DFT results

Calculations on an O atom (bonded to 1 In and 2 Ga; 3.05 Å from the defect) at interstitial H (charge -1; as H on metal; nearest metals Ga at 1.6 Å, In at 2.3 Å, Zn at 2.7 Å, Ga at 3.0 Å and Ga at 3.0 Å) in low-density non-crystalline InGaZnO$_{4}$ (mass density 4.75 g/cm³) with r2SCAN (remark: not checked against measurements; a learned potential made the glass; usually not the lowest form at this charge; includes a lasting rearrangement of the glass; without the cell's charged background, about 0.2 eV higher per unit of positive charge; with the core hole its sign may differ) yield an O 1s binding energy shift without final-state effects, relative to the O average in the defect-free film of -0.17 eV and an initial-state chemical shift of the O 1s XPS binding energy from the same atom's defect-free value of -0.04 eV.
Calculations on an O atom (bonded to 2 In and 1 Zn; 3.99 Å from the defect) at an O vacancy (charge +2; the missing O was bonded to 2 In and 1 Zn; nearest metals In at 2.0 Å, In at 2.1 Å, Zn at 2.8 Å, Zn at 3.3 Å and Zn at 3.5 Å) in amorphous In-Zn oxide (In:Zn = 1:1) with r2SCAN (remark: not checked against measurements; a learned potential made the glass; without the cell's charged background, about 0.2 eV higher per unit of positive charge; with the core hole its sign may differ) yield an O 1s binding energy shift without final-state effects, relative to the O average in the defect-free film of -0.08 eV and an initial-state chemical shift of the O 1s XPS binding energy from the same atom's defect-free value of 0.26 eV.